Calculated properties

At the r²SCAN (on a learned potential's structures, which DFT didn't relax again where its forces were small, with any size correction from that potential's own relaxations) level, CaAs<sub>2</sub>O<sub>6</sub> (space group P-31m, No. 162) shows a migration barrier for O by vacancies in all three directions of 3.47 eV.
According to DFT-r2SCAN, hafnon (hafnium silicate) has a formation energy of -3.47 eV per atom. Experiment gives HfSiO4 (I41/amd) a formation enthalpy of -2050.6 kJ/mol, or -3.5422 eV/atom (hafnon (zircon structure), 298 K, drop solution calorimetry).
At the r²SCAN+rVV10 level, BaAg (space group P6<sub>3</sub>/mmc, No. 194) (remark: another defect is cheaper) shows an energy of the cheapest swap of two unlike atoms of 2.39 eV.
At the DFT-r2SCAN level, Y<sub>3</sub>Mg (space group P6<sub>3</sub>/mmc, No. 194) shows a density of 3.95 g/cm³, an energy above competing phases of 57 meV/atom, a cohesive energy of 3.52 eV/atom and a states at Fermi level of 1.04 per eV per atom.
At the the study of a defect (r²SCAN, against HSE06's band edges) level, Li on Zn's site in LiNbO3-type ZnTiO3 (space group R3c) shows a defect's formation energy in mid-gap, under the growth that favours it of 0.06 eV.
According to DFT-r2SCAN, orthorhombic MnCoSi (space group Pnma) has a mean energy of a set of vacancies of 1.87 eV.
According to G0W0 with the Bethe-Salpeter equation (from r²SCAN), Tl<sub>2</sub>Te<sub>3</sub>O<sub>7</sub> (space group P-1, No. 2) has a calculated optical gap by G0W0 and the Bethe-Salpeter equation of 3.99 eV, an energy of the lowest direct exciton by G0W0 and the Bethe-Salpeter equation of 4.04 eV and a calculated binding energy of the exciton that the optical gap counts of 0.37 eV.
According to DFT-r2SCAN, Ca<sub>3</sub>ZnO (space group Pm-3m, No. 221) has a formation energy of -1.33 eV per atom.